First-principles data

## Ga₂BAl₃N₆ (P31m), biaxially strained by -2% in the (0001) plane
PBEsol results
average electron effective mass: 0.31 m0

## TiSi₃C₄ (P4̄m2)
optB86b-vdW results
remark: doubtful
average electron effective mass: 0.38 m0

## ordered Sn₀.₅Si₀.₅O₂ (P6₃mc), with the lattice vectors of GeSiO₄
PBEsol results
average electron effective mass: 0.59 m0

## VNb₂TaO₁₀ (Pm), external pressure of 4.5 GPa
PBE results
average electron effective mass: 1.16 m0

## AlB₅P₆ (Amm2)
r²SCAN+D3(BJ) results
average electron effective mass: 0.20 m0

## ordered Cs₀.₅Li₁.₅O (P3̄m1)
r²SCAN results
average electron effective mass: 0.50 m0

## InLiSe₂ (Pna2₁), (010) in-plane biaxial strain of -3%, no out-of-plane cell relaxation
r²SCAN+rVV10 results
average electron effective mass: 0.25 m0

## HgPb₂STe₂ (P3m1)
RPBE results
average electron effective mass: 0.09 m0

## In₄YN₅ (I4/m)
PBE results
average electron effective mass: 0.09 m0

## GaTlCaN₂ (Cm)
PBEsol results
average electron effective mass: 0.12 m0

## rhombohedral AlLaO₃, [112̄0] axis strained uniaxially by +1.5%
PBEsol results
average electron effective mass: 0.67 m0

## ordered Ge₀.₃₁₂₅Si₀.₆₈₇₅ (Pm), biaxially strained by -0.5% in the (001) plane
PBE results
average electron effective mass: 0.27 m0

## GeBi4Te7 (P-3m1)
LDA (VWN) results
average electron effective mass: 0.11 m0
measured: electron mass = 0.27 m_e (conductivity mass, strongly degenerate n-type, reflectivity)

## Mg2SnSiO6 (R3), +3% uniaxial strain along [0001], other dimensions held
PBEsol results
average electron effective mass: 0.36 m0

## WMoO4 (P-6m2), -2% biaxial strain in the (0001) plane
LDA results
average electron effective mass: 0.62 m0

## SnSi6C7 (R3m)
LDA results
average electron effective mass: 0.40 m0